| Formula | Case | Theory | Remark | Result |
|---|---|---|---|---|
| Ru(CH$_2$CHCHCH) adsorbate on Ru(10-11) | - | optB88-vdW//rev-vdW-DF2 | the same calculation in rev-vdW-DF2 missed its lab check | formation energy referenced to solid Ru and gas-phase CH$_4$ and H$_2$ 3.38 eV |
| CF$_3$CO adsorbed on the Rh(111) surface precovered with 4.0 × 10^14 CO/cm² | supercell area of 1.01 nm² | optB88-vdW//rev-vdW-DF2 | the same calculation in rev-vdW-DF2 missed its lab check on clean surfaces | formation energy ΔE$_f$ with respect to gaseous H$_2$O, CH$_4$, HF and H$_2$ 3.54 eV; E$_{ads}$ − E$_{ads}$(clean surface), positive if weaker 0.05 eV |
| CHCHCC adsorbed on Mo(111) | - | r2SCAN+rVV10//rev-vdW-DF2 | the same calculation in rev-vdW-DF2 missed its lab check | formation energy relative to CH$_4$(g) and H$_2$(g) 3.61 eV |
| self-trapped hole center in the peroxide configuration (q = +2) in a low-density (5.53 g/cm³) a-InGaZnO$_4$ model | average over VBM sites, E$_F$ at the CBM, referenced to the pristine film | DFT-HSE06 | a learned potential made the glass; not checked against measurements, and a related check on crystals missed | formation energy of the defect in the +2 charge state 3.56 eV |
| atomic B adsorbate/Ir(211) system | - | r2SCAN+rVV10//rev-vdW-DF2 | the same calculation in rev-vdW-DF2 missed its lab check | formation energy relative to BH$_3$(g) and H$_2$(g) -2.48 eV |